First-principles data

Formula, Space group, System, Functional, Remark, Result, lab value
rhombohedral CaBi2SnO6, R3, "Ga_Sn center, 1 out of 4", DFT-r2SCAN, -, net spin magnetic moment per cell 1 μB; largest local spin magnetic moment μ_spin 0.056 μB, -
rhombohedral CaNi4O8, R-3m, -, r²SCAN0, -, computed widest band gap in the vicinity of the Fermi level 2.695 eV; computed ε(lowest unoccupied) − ε(highest occupied) 2.695 eV; largest local spin magnetic moment μ_spin 1.764 μB, -
orthorhombic AuSn (100) surface, Pnma, 8.7 Å slab, HISS, -, computed E_g 0.00 eV, "bulk AuSn (B8_1, P63/mmc): band gap 0 eV (a metal, no gap)"
Ba2PrSbO6, R-3, "(10-10) surface, 3.5 Å film", PBEsol+SOC, -, electron affinity (EA) 3.17 eV, -
monoclinic GaAlPSb, P2/m, "neutral P_Sb center, calculated in a cell of 32 atoms", optB88-vdW, -, computed ε(lowest unoccupied) − ε(highest occupied) 0.000 eV, -
monoclinic TiRh2Co, C2/m, -, DFT-PBEsol, -, magnetic moment per atom 0.06 μB/atom, -
orthorhombic Zr3SnN, Cmcm, -, DFT-PBEsol, -, average DOS within approximately ±0.4 eV of the Fermi level 0.506 states/eV per atom, -
orthorhombic WTiMo2S8, Imm2, "neutral Ti_Mo center, 24-atom cell, chemical potentials of the pure elements", rVV10, -, defect formation enthalpy ΔH_f -0.37 eV, -
cubic Cs2KMoF6, Fm-3m, "neutral Va_Cs center, 30-atom cell, chemical potentials of the pure elements", DFT-r2SCAN, -, defect formation enthalpy ΔH_f 2.98 eV, -
tetragonal MnCo3Al4, P4/mmm, -, DFT-PBEsol, -, a-axis lattice constant 2.818 Å; unit-cell parameter c 11.63 Å; density 6.105 g/cm³; mean nearest-neighbour distance 2.455 Å; shortest nearest-neighbor distance 2.441 Å, -
tetragonal Mg2Pt9Ag, P4/mmm, "Au_Mg center, 1 out of 8", r²SCAN+SOC, doubtful: it includes the strain energy of another functional's geometry, ΔE_sub 2.67 eV, -
orthorhombic Sc3TiN4, Cmmm, "neutral Va_Sc center (site 2 of 2), 32-atom cell, chemical potentials of the pure elements", r²SCAN+D3(BJ)-ATM, -, defect formation enthalpy ΔH_f 6.06 eV, -
monoclinic HfTa2SnSe8, P2/m, "2D sheet, 2-layer-thick film", MS1, -, average DOS within approximately ±0.2 eV of the Fermi level 0.211 states/eV per atom, -
orthorhombic Sc2Se2Te (100) surface, Immm, 5.9 Å slab, DFT-PBEsol, -, VBM depth below vacuum 4.60 eV, -
monoclinic WMo2S3Te3, Cm, "2D sheet, 1L", PET-OMat-S+D3(BJ) (machine-learned potential), -, cleavage energy E_cl 0.63 J m-2, -
tetragonal Y2Pd2Al, P4/mbm, -, DFT-r2SCAN, -, computed E_g 0.00 eV, -
B-Nb2O5, C2/c, "Ge substituting for Nb, 1 in 8", TPSSh, doubtful, computed widest band gap in the vicinity of the Fermi level 1.944 eV, undoped Nb2O5 (amorphous): band gap 3.4 eV
tetragonal NiZrGeAs, P4/nmm, -, DFT-PBEsol, -, elastic stiffness c33 210.9 GPa; elastic stiffness c44 99.49 GPa; VRH Poisson's ratio 0.254; isotropic aggregate V_P 5.691 km/s; isotropic aggregate V_S 3.267 km/s; θ_D from elastic constants 431.4 K, -
trigonal Ag3ZnAl6, P-3m1, -, HSE03, -, computed E_g 0.00 eV, -
rhombohedral Mg2Pb3S3Se2 (11-20) surface, R-3m, 6.0 Å slab, rSCAN, -, electron affinity (EA) 4.28 eV, -
trigonal GeSb4STe6, P-3m1, "Ti_Sb center (next to 6 Te), 1 out of 16", rVV10, doubtful, ΔE_sub -0.86 eV, -
trigonal PdPtGe, P31m, "Al_Ge center (next to 6 Pd and 3 Pt), 1 out of 9", DFT-r2SCAN, -, average DOS within approximately ±0.4 eV of the Fermi level 0.255 states/eV per atom, -
tetragonal CoNi3Cu2 (110) surface, P4mm, 7.0 Å slab, DFT-r2SCAN, -, E_surf 2.23 J m-2, -
B2 VRu, Pm-3m, -, HISS, "doubtful: the cells may be in different spin or electronic states, so their differences needn't come from the stated change", average DOS within approximately ±0.4 eV of the Fermi level 1.047 states/eV per atom, -